Q: What does r²SCAN+U fit to orders, mean field give for Tl2NiMnO6 (R3) (transition: Curie)?
A: The MFA Curie temperature from a fit to different magnetic orderings is 222 K.

Q: What does r²SCAN+U+rVV10 fit to orders give for Cs2MnVBr6 (Fm-3m) (transition: Curie)?
A: The MFA Curie temperature from a fit to different magnetic orderings is 65 K, the θCW (fit to energies of magnetic configurations) is 58 K, the spin-wave bandwidth (total-energy mapping method) is 19 meV and the spin-wave stiffness constant from a fit to the energies of magnetic configurations is 37 meV Å².